Simulation summary

## gas-phase reaction Bi(OSiMe3)3 → Bi(OSiMe3)2 + OSiMe3
a collision-limit estimate on CCSD(T)//PBE0-D3(BJ) results
remark: not checked against measurements
upper-limit estimate of log10(k∞ / s⁻¹) at T = 200 °C: -19.4
upper-limit estimate of log10(k∞ / s⁻¹) at T = 300 °C: -12.3
upper-limit estimate of log10(k∞ / s⁻¹) at T = 400 °C: -7.4

## CH3 adsorbed on amorphous HfO2 with 6.7 OH per nm², coverage 0.84 per nm², intact
r2SCAN+rVV10 results
remark: not checked against measurements; one small patch, and a learned potential made the glass
adsorption energy E_ads (negative = exothermic): -0.22 eV

## 180° domain boundary on (31-40) in wurtzite BN, an IDB* broken by a kink at every 3.5 cells, which steps forward by shifting these kinks along, with both directions across the polar axis strained by -2%
r2SCAN+rVV10 results
remark: this method missed its lab check
expansion normal to the domain wall: 2 pm

## amorphous SiO2 with 4.1 OH per nm², dicarbonyl(cyclopentadienyl)(ethyl)ruthenium adsorbed, 1.45 nm² cell, gas at 10 Pa
transition-state theory on r2SCAN+rVV10 results
remark: not checked against measurements; one patch of a glass that a learned potential made; the slab has a lower form
log10 θ_mol,eq (fractional, non-reactive) at 250 °C: -5.8

## Ge, substitutional B, q = -1, defect density 1×10²⁰ cm⁻³, without phonon-carrier scattering
HSE06 (partly with r2SCAN force constants) + T-matrix and Boltzmann transport results
remark: the same calculation in r2SCAN missed its lab check on dopants that give free carriers; from a small supercell, whose images affect the defect strongly
κ_lat at 300 K with the defects modeled as pure mass disorder: 56.8 W m-1 K-1
κL (300 K, defect IFC perturbation only): 58.0 W m-1 K-1

## thermal atomic layer deposition of Mo on Mo(111) using MoCl4, O2 and H2, pulsed in that order, doses: 10 Pa for 2 s then 100 Pa for 10 s then 100 Pa for 10 s, with 5 s purges
a mean-field microkinetic model on optB88-vdW//rev-vdW-DF2 (worse than guessing on published processes) results
remark: this model missed its lab check; saturation is unsure, as dense layers rebuild the surface; no growth of Mo, with solid MoO2 favoured; that may be false, as this functional puts deposition too far uphill
net Mo deposition per ALD cycle at 100 °C: 0.00 atoms/nm²
net Mo deposition per ALD cycle at 200 °C: 0.00 atoms/nm²
net Mo deposition per ALD cycle at 300 °C: 0.00 atoms/nm²

## Si dangling bond (backed by one Ge, one O and one Si) with As in place of the Si near the interface of HfO2/SiO2 on Si0.75Ge0.25(001) strained to Si, Si0.75Ge0.25 side, 0.6 Å from interface 1, i.e. the upper (001) face of Si0.75Ge0.25 meeting SiO2
TASK results
remark: one site in one model; a metastable level in HSE06; the same calculation in HSE06 missed its lab check
E(0/-1) − EV, with EV of Si0.75Ge0.25: 0.68 eV

## bare cubic TaN(100), distorted, C atom (bonded to N and 2 C) of intact adsorbed aniline, coverage 0.65 per nm²
r2SCAN on r2SCAN+rVV10 geometries results
remark: the thin slab distorts; the surface is metastable, as it has a lower form
ground-state partial charge on C from Bader analysis: 0.37 e
Q_Bader of C (final state, incl. core-hole charge): -0.74 e
screening electrons gained by the adsorbate with the core hole (Bader count, which overstates charge transfer): 0.94

## gas-phase ion-pair formation e⁻ + HfCl(OEt) → Hf(OEt)⁺ + Cl⁻ + e⁻
r2SCAN-D4//ωB97X-D3(BJ) results
remark: not checked against measurements; the spin-orbit correction may lower a closed shell slightly too much
thermodynamic threshold (T = 0 K): 7.72 eV

## InGaZnO4 (P2/m), Sn on Ga's site next to a vacancy of Ga, with its cations ordered, in its lowest form at each charge
r2SCAN results
remark: not checked against measurements
algebraically smallest eigenvalue of Pij, the elastic dipole tensor, in the -2 charge state with EF at the valence-band edge (positive if the crystal expands): 5.5 eV
second-largest principal value of the elastic dipole tensor Pij at q = -2 with the Fermi level at the valence band edge (positive sign for expansion): 12.7 eV
P1 in the -2 charge state for EF = Ev (elastic dipole principal values ordered P1 ≥ P2 ≥ P3, positive for dilatation of the crystal): 18.7 eV

## bixbyite In2O3, Se incorporated on the O sublattice, defect charge of +2
r2SCAN results
net atomic charge from Bader analysis for one O atom 1.8 Å from the center of the defect: -1.11 e
net atomic charge from Bader analysis for one In atom 2.4 Å from the center of the defect: 1.75 e
2-atom average of the In net atomic charge (Bader) at 2.7 Å from the defect center: 1.85 e
2-atom average of the O net atomic charge (Bader) at 3.0 Å from the defect center: -1.27 e
net atomic charge from Bader analysis for one O atom 3.1 Å from the center of the defect: -1.28 e
net atomic charge from Bader analysis for one In atom 3.2 Å from the center of the defect: 1.87 e

## bare m-WO3(001) surface, ligand transfer O* + SF4 → O-SF3* + F*, which hands F to a top W atom (originally bonded to 5 O), surface unit cell of 1.08 nm²
r2SCAN+rVV10 results
remark: not checked against measurements
adsorption energy of the reactant in the initial state, negative when bound: -1.02 eV
reaction energy from the separated reactants to the product: -0.39 eV
reaction energy from the separated reactants to the product, at the best site found: -0.46 eV

## additional O atom in a-Ru70Ta30, averaged over cells, tunneling neglected
PBEsol + harmonic transition-state theory on rescaled r2SCAN geometries and vibrations results
remark: not checked against measurements; a most stable site has a host atom moved to another place, and a lower one may have been missed; for H in metallic glasses such barriers are mostly above the measured ones; a learned potential made the glass; may be off by several orders of magnitude
log₁₀ D (D in m²/s) at 25 °C: -39.4
log₁₀ D (D in m²/s) at 100 °C: -32.8
log₁₀ D (D in m²/s) at 400 °C: -21.2

## 2-ML-thick Pd film grown pseudomorphically on Ru(0001)
r2SCAN+rVV10 results
remark: the added element's arrangement is assumed
Pd d-band center relative to EF, topmost layer: -1.93 eV

## pair of neutral Mo and Cd atoms in vacuum, lowest-energy state found, with respect to the isolated atoms
scalar-relativistic ωB97M-V results
remark: not checked against measurements
interatomic potential energy U(r) at r = 1.4 Å: 43.90 eV
interatomic potential energy U(r) at r = 1.5 Å: 30.49 eV
interatomic potential energy U(r) at r = 1.6 Å: 21.07 eV
interatomic potential energy U(r) at r = 1.8 Å: 10.12 eV
interatomic potential energy U(r) at r = 2 Å: 4.647 eV
interatomic potential energy U(r) at r = 2.2 Å: 1.922 eV

## 4-cation-layer rutile (P42/mnm) GeO2(110) slab in vacuum, +2% equibiaxial strain, adsorbate-free
r2SCAN+rVV10 results
remark: not checked against measurements; the k-mesh can miss a band edge
EA (bulk band edge, mean of both faces): 6.40 eV